formula, case, method, remark, result
bare TiN(100), "dicarbonyl(cyclopentadienyl)(ethyl)ruthenium adsorbed on a full inhibitor layer of aniline (bound by aniline → C6H6N* + ½ H2; 4.5 per nm²), less one molecule per cell,, 1.78 nm² cell", transition-state theory on optB88-vdW//r²SCAN+rVV10, not checked against measurements; with estimated vibrations, k_B T² d ln k_des/dT for molecular desorption at 250 °C 1.03 eV; log10 of the rate coefficient for molecular desorption in s⁻¹ at 150 °C 6.7; log10 of the rate coefficient for molecular desorption in s⁻¹ at 250 °C 9.1; log10 of the rate coefficient for molecular desorption in s⁻¹ at 350 °C 10.7
a-HfO2 (6.7 OH/nm²), "reaction O-H* + Y(MeCp)3 → O-Y(MeCp)2* + MeCpH (Y(MeCp)3 = tris(methylcyclopentadienyl)yttrium) at a full inhibitor layer of aniline (bound by aniline + OH* → C6H6N* + H2O; 4.2 per nm²), 1.19 nm² cell, gas at 10 Pa", transition-state theory on ωB97M-V//r²SCAN+rVV10, "not checked against measurements; a surface atom is drawn up, over an unknown barrier; from a constrained structure, not a true saddle; one patch of a glass that a learned potential made; with estimated vibrations", "activation energy for reaction out of the adsorbed state from the Arrhenius equation at 250 °C 3.52 eV; log k (base 10, k in s⁻¹) for the surface reaction from the adsorbed state at 250 °C -22.8; base-10 logarithm of the reactive sticking coefficient, 250 °C -32.3"
H–Si(110) (every top-layer Si singly H-terminated), "reaction Si-H* + MoO2Cl2 → Si-MoO2Cl* + HCl, 1.25 nm² cell, gas at 10 Pa", transition-state theory on optB88-vdW//r²SCAN+rVV10, "r2SCAN+rVV10 missed its lab check on sticking probabilities; a higher saddle may lie on the way; a spin crossing wasn't calculated; an unconfirmed saddle; from a constrained structure, not a true saddle", "log k (base 10, k in s⁻¹) for the surface reaction from the adsorbed state at 250 °C -4.0"
"W (110), bare", "reaction MoCl5 → MoCl4* + Cl* at a full inhibitor layer of butanal (bound by butanal → C4H7O* + ½ H2; 4.0 per nm²), less one molecule per cell,, 1.48 nm² cell, gas at 10 Pa", transition-state theory on r²SCAN+rVV10, "not checked against measurements; other bonds change too; the inhibitors move aside, over an unknown barrier; the product can fall back, so it assumes a further step that takes 1 s; with estimated vibrations", "log10 of the site-normalised net rate (s⁻¹) at 250 °C, parallel reactions not considered -7.2; log10 of the site-normalised net rate (s⁻¹) at 400 °C, parallel reactions not considered -5.4; log10 of the site-normalised net rate (s⁻¹) at 550 °C, parallel reactions not considered -4.2"
"AlN(0001), with NH2 on three in four of the top Al atoms and NH3 on the rest, carrying the product of N-H* + Ru(EtCp)(dmpd) → N-Ru(EtCp)* + Hdmpd", "reaction Ru(EtCp)* + H2 → RuH* + EtCpH, 1.00 nm² cell", rev-vdW-DF2//r²SCAN+rVV10, not checked against measurements; the polar slab has an unscreened field; the precursor's own reaction is doubtful, "reaction energy before product desorption, relative to the separated reactants 0.93 eV"
β-phase Si3N4 (0001) facet with areal densities [Cl] = 6.0 nm⁻² and [NH] = 6.0 nm⁻², "tricarbonyl(trimethylenemethane)ruthenium adsorbed, 1.50 nm² cell, gas at 10 Pa", transition-state theory on HSE06-D3(BJ)//r²SCAN+rVV10, not checked against measurements, "log10(θ) at adsorption-desorption equilibrium for the intact molecule, 250 °C, reactions ignored -9.6"
"Si0.5Ge0.5(100) surface with each dimer's Si bearing OH and its Ge bearing H, on alternate sides of the dimer row", "reaction O-[C3H9Si]* + MoCl5 → O-MoCl4* + [C3H9Si]Cl at a full inhibitor layer of (dimethylamino)trimethylsilane (bound by SiMe3(NMe2) + H* → SiC3H9* + C2H7N; 3.3 per nm²), 1.22 nm² cell, gas at 10 Pa", transition-state theory on r²SCAN+rVV10, "not checked against measurements; a higher saddle may lie on the way; an electron may have moved between the precursor and the surface; from a constrained structure, not a true saddle; one random arrangement of the alloy; with estimated vibrations", "log10 of the site-normalised net rate (s⁻¹) at 250 °C, parallel reactions not considered -30.6; log10 of the site-normalised net rate (s⁻¹) at 400 °C, parallel reactions not considered -23.8; log10 of the site-normalised net rate (s⁻¹) at 550 °C, parallel reactions not considered -19.4"
a-WO3 surface (4.1 OH nm⁻²) representing the native oxide of tungsten, "reaction O-H* + HfCl4 → O-HfCl3* + HCl at a full inhibitor layer of trimethoxy(propyl)silane (bound by Si(nPr)(OMe)3 + H* → SiC5H13O2* + CH4O; 2.0 per nm²), less one molecule per cell,, 1.46 nm² cell, gas at 10 Pa", transition-state theory on r²SCAN+rVV10, not checked against measurements; an unconfirmed saddle; one patch of a glass that a learned potential made; other bonds change too; with estimated vibrations, "log10 of the site-normalised net rate (s⁻¹) at 150 °C, parallel reactions not considered -2.7; log10 of the site-normalised net rate (s⁻¹) at 250 °C, parallel reactions not considered 0.3; log10 of the site-normalised net rate (s⁻¹) at 350 °C, parallel reactions not considered 1.5"
"H-Si(100) (2×1, singly terminated dimer atoms) relative to a-SiO2 at a surface OH coverage of 4.1 nm⁻²", "initial uptake of SnCl4 with no inhibitor, precursor at 10 Pa", transition-state theory on rev-vdW-DF2//r²SCAN+rVV10 (no better than guessing on published processes), "this method missed its lab check on sticking probabilities; first steps on ideal surfaces, not a film's selectivity; one patch of a glass that a learned potential made; the limits are for a further step that takes 1 s or no time; the slab has a lower form; this approach missed its lab check on selectivity; uptake on H-terminated Si is rough; uptake on SiO2 may be too low", lower limit of log₁₀[r_uptake(H-terminated Si)/r_uptake(SiO2)] at 250 °C -5.2
"Ru (0001), bare", "reaction C8H20NSi* + H2O → SiMe2(nBu)(NMe2) + OH* at a full inhibitor layer of butyl(dimethylamino)dimethylsilane (bound by SiMe2(nBu)(NMe2) → SiC8H20N* + ½ H2; 1.9 per nm²), 1.57 nm² cell, gas at 10 Pa", transition-state theory on rev-vdW-DF2//r²SCAN+rVV10, r2SCAN+rVV10 missed its lab check on layers' densities and losses; the loss may only thin the layer, "log10 of the site-normalised net rate (s⁻¹) at 150 °C, parallel reactions not considered -5.3; log10 of the site-normalised net rate (s⁻¹) at 250 °C, parallel reactions not considered -4.0; log10 of the site-normalised net rate (s⁻¹) at 350 °C, parallel reactions not considered -3.1; log10 of the site-normalised net rate (s⁻¹) at 450 °C, parallel reactions not considered -2.4"
"Mo native oxide, modeled as a-MoO3 with 4.1 OH/nm²", "reaction Ru(PhEt)(Et-chd) → Ru(PhEt)* + Et-chd (Ru(PhEt)(Et-chd) = (1-ethyl-1,4-cyclohexadiene)(ethylbenzene)ruthenium), 1.46 nm² cell", HSE06-D3(BJ)//r²SCAN+rVV10, not checked against measurements; one patch of a glass that a learned potential made, overall energy change of reaction from isolated reactants to isolated products -0.83 eV
"Co (0001), bare", "reaction Mo(PhEt)2 → Mo(PhEt)* + PhEt* (Mo(PhEt)2 = bis(ethylbenzene)molybdenum), 1.47 nm² cell, gas at 10 Pa", transition-state theory on r²SCAN+rVV10, "this method missed its lab check on sticking probabilities; from a constrained structure, not a true saddle; the adsorbed molecule has a nearly broken bond; with estimated vibrations", "activation energy for reaction out of the adsorbed state from the Arrhenius equation at 250 °C 0.10 eV; log₁₀ of the Arrhenius prefactor for the surface reaction starting from the adsorbed state, in s⁻¹, at 250 °C 12.2; log k (base 10, k in s⁻¹) for the surface reaction from the adsorbed state at 250 °C 11.2"
"Cu2O(100) with 5.6 bridging OH per nm² (a model of copper's native oxide), carrying the product of Ru(C6H6)(chd) → C12H13Ru* + H* (by C-H scission, and then H2O leaves to the gas, taking the surface's OH with it)", "reaction Ru(chd)(C6H5)* + H2 → RuH(C6H5)(chd·H)*, 1.43 nm² cell", HSE06-D3(BJ)//r²SCAN+rVV10, not checked against measurements; the precursor's own reaction is doubtful, "reaction energy with the products still adsorbed and the surface annealed, referenced to the separated reactants -0.38 eV"
a-SiO2 at 4.1 OH nm⁻² with surface-bound O-Co(C5H5)* from the CoCp2 + O-H* ligand-exchange step with cyclopentadiene elimination, "reaction Co(C5H5)* + H2 → CoH(C5H5)* + H* (with that H on an atom that held the fragment), 1.45 nm² cell, gas at 10 Pa", transition-state theory on ωB97M-V//r²SCAN+rVV10, not checked against measurements; a spin crossing wasn't calculated; an unconfirmed saddle; one patch of a glass that a learned potential made; the precursor's own reaction is doubtful; the slab has a lower form; with estimated vibrations, "log k (base 10, k in s⁻¹) for the surface reaction from the adsorbed state at 250 °C 2.3"
"Cu (111), bare", "reaction [C4H7O2]* + Ru(tmm)(CO)3 → [C4H7O2]Ru(tmm)(CO)2* + CO (Ru(tmm)(CO)3 = tricarbonyl(trimethylenemethane)ruthenium) at a full inhibitor layer of butanoic acid (bound by nPrCOOH → C4H7O2* + ½ H2; 6.1 per nm²), less one molecule per cell,, 1.48 nm² cell", optB88-vdW//r²SCAN+rVV10, not checked against measurements; an unconfirmed saddle, apparent barrier (transition state vs. separated reactants) 1.80 eV; reaction barrier from the adsorbed state 2.34 eV
"bare WC(0001), ending in W", "reaction Hf(NMe2)4 → C8H23HfN4* + H* (by C-H scission; Hf(NMe2)4 = tetrakis(dimethylamido)hafnium) at a full inhibitor layer of aniline (bound by aniline → C6H6N* + ½ H2; 3.4 per nm²), less one molecule per cell,, 0.88 nm² cell", r²SCAN+rVV10, not checked against measurements; the layer has a lower form, "apparent barrier (transition state vs. separated reactants) -0.74 eV; transition-state destabilization by the inhibitor (positive if raised), inhibited minus uninhibited surface at their respective best sites 2.61 eV; reaction energy before product desorption, relative to the separated reactants -1.26 eV"
"H-capped germanium (100)-(2×1) surface, one H on each atom of the dimers", "AsH3 adsorbed, 1.28 nm² cell", r²SCAN+rVV10, -, d_min(As_molecule–H_surface) 2.96 Å
"Mo (110), bare", "reaction MoF6 → MoF4* + F* + F* at a full inhibitor layer of ethanol (bound by EtOH → C2H5O* + ½ H2; 5.9 per nm²), less one molecule per cell,, 1.54 nm² cell, gas at 10 Pa", transition-state theory on rev-vdW-DF2//r²SCAN+rVV10, "not checked against measurements; the inhibitors move aside, over an unknown barrier; the reference layer relaxed to a lower form; with estimated vibrations", "log k (base 10, k in s⁻¹) for the surface reaction from the adsorbed state at 400 °C 7.7"
"hydroxylated hexagonal La2O3(0001), with 10.0 OH per nm²", "reaction [C4H9S]* + MoO2Cl2 → Cl* + [C4H9S]MoO2Cl at a full inhibitor layer of butanethiol (bound by BuSH + OH* → C4H9S* + H2O; 5.8 per nm²), 1.20 nm² cell, gas at 10 Pa", transition-state theory on r²SCAN+rVV10, "not checked against measurements; from a constrained structure, not a true saddle; in the adsorbed product the ligand only bridges to the surface; other bonds change too; the constraint may raise the top; the slab has a lower form; the surface has many forms, and lower ones may exist; with estimated vibrations", "log10 of the site-normalised net rate (s⁻¹) at 250 °C, parallel reactions not considered -10.5; log10 of the site-normalised net rate (s⁻¹) at 400 °C, parallel reactions not considered -8.5; log10 of the site-normalised net rate (s⁻¹) at 550 °C, parallel reactions not considered -7.1"
a-Al2O3 (7.2 OH/nm²), "reaction SiCl4 → SiCl3* + Cl* (with one of the surface's OH pulled off it and onto the Si in the product's settled form, so that the unit has no bond to the surface), 1.11 nm² cell, gas at 10 Pa", transition-state theory on r²SCAN+rVV10, this method missed its lab check on sticking probabilities; a higher saddle may lie on the way; includes a surface proton's move; one patch of a glass that a learned potential made; other bonds change too; the slab has a lower form; with estimated vibrations, "log₁₀ of the Arrhenius prefactor for the surface reaction starting from the adsorbed state, in s⁻¹, at 250 °C 12.5; log k (base 10, k in s⁻¹) for the surface reaction from the adsorbed state at 250 °C 10.9"
amorphous TiO2 at an OH density of 4.1 per nm² on which Mo(cht)(CO)3 has bound as O-Mo(CO)3(cht·H)* by taking H from a surface O-H*, "reaction Mo(CO)3(cht·H)* + H2 → MoH(CO)3* + cht·H2, 1.46 nm² cell, gas at 10 Pa", transition-state theory on optB88-vdW//r²SCAN+rVV10, not checked against measurements; one patch of a glass that a learned potential made; with estimated vibrations, "log10 of the site-normalised net rate (s⁻¹) at 150 °C, parallel reactions not considered -9.9; log10 of the site-normalised net rate (s⁻¹) at 250 °C, parallel reactions not considered -7.5; log10 of the site-normalised net rate (s⁻¹) at 350 °C, parallel reactions not considered -5.9; log10 of the site-normalised net rate (s⁻¹) at 450 °C, parallel reactions not considered -4.7"